compound & system & method & remark & result \\
\hline
native oxide of Co metal (wurtzite CoO(0001) model, 5.7 bridging OH groups per nm²) & reaction C2H5O* → C2H4 + OH* at a full inhibitor layer of ethanol (bound by EtOH + OH* → C2H5O* + H2O; 5.7 per nm²), A = 1.40 nm² per cell & HSE06-D3(BJ)//r2SCAN+rVV10 & r2SCAN+rVV10 missed its lab check on layers' densities and losses; the reference surface relaxed to a lower form & highest barrier measured from an on-path minimum 2.08 eV; gaseous product desorption energy 0.61 eV \\
bare Mo(110) surface & reaction C8H18O3P* + H2 → OctPO3H2 + H* at a full inhibitor layer of octylphosphonic acid (bound by OctPO3H2 → PC8H18O3* + ½ H2; 5.9 per nm²), A = 1.54 nm² per cell & rev-vdW-DF2//r2SCAN+rVV10 & r2SCAN+rVV10 missed its lab check on layers' densities and losses; other bonds change too & highest barrier measured from an on-path minimum 0.90 eV; reaction energy between isolated reactants and isolated products 1.16 eV; gaseous product desorption energy 0.01 eV \\
bare cubic TaN(100), distorted & reaction MoO2(acac)2 → C10H13MoO6* + H* (by C-H scission, with the H going to the surface's N; MoO2(acac)2 = bis(acetylacetonato)dioxomolybdenum), 1.54 nm² cell & r2SCAN+rVV10 & this method missed its lab check on barriers; crowded by its periodic images; other bonds change too; the ideal slab's distortion is peculiar to this cell & highest barrier measured from an on-path minimum 1.07 eV \\
hydroxylated wurtzite ZnO(0001), with 5.6 bridging OH per nm² & reaction C6H6N* + H* → aniline at a full inhibitor layer of aniline (bound by aniline + OH* → C6H6N* + H2O; 4.9 per nm²), 1.44 nm² cell & optB88-vdW//r2SCAN+rVV10 & r2SCAN+rVV10 missed its lab check on layers' densities and losses; the polar slab has an unscreened field & highest barrier measured from an on-path minimum 1.84 eV; gaseous product desorption energy 0.92 eV \\
AlN(0001), with NH2 on three in four of the top Al atoms and NH3 on the rest, carrying the product of Ru(chd)(CO)3 → Ru(chd)(CO)2* + CO & reaction Ru(chd)(CO)2* + H2 → Ru(chd)(CO)(H2)* + CO (with further changes of bonds), 1.00 nm² cell & optB88-vdW//r2SCAN+rVV10 & not checked against measurements; a higher saddle may lie on the way; other bonds change too; the ligand could probably leave far faster unaided; the polar slab has an unscreened field; the reference surface relaxed to a lower form; the saddle may be that of another motion; the surface rearranged as it relaxed & highest barrier measured from an on-path minimum 2.51 eV \\